Simulation summary

Pt2Ti2GeC (#160); DFT (LDA); electron effective mass m* 0.57 mₑ
BaMgAsBr (P4/nmm); DFT-r2SCAN; electron effective mass m* 0.34 mₑ
Na2ZnPbSeS3 (Cm); DFT-r2SCAN; electron effective mass m* 0.23 mₑ
ZrSc2Ba3S5O4 (#1); DFT (LDA); electron effective mass m* 2.23 mₑ
AuMgCsS2 (#67); AM05; electron effective mass m* 0.44 mₑ
TlNa2PSe4 (#121); DFT (LDA); electron effective mass m* 0.70 mₑ
CaMg2Se3 (P-3m1); DFT-r2SCAN; electron effective mass m* 0.42 mₑ
YLa2F3At6 (#8); r2SCAN+D3(BJ); electron effective mass m* 0.98 mₑ